First-principles data

We ran HSE06 on the (010) surface of β-Zn2V2O7 (C2/m) (ending in Zn over 2 O, from the bulk band edges) and found that its ionisation energy is 8.3 eV.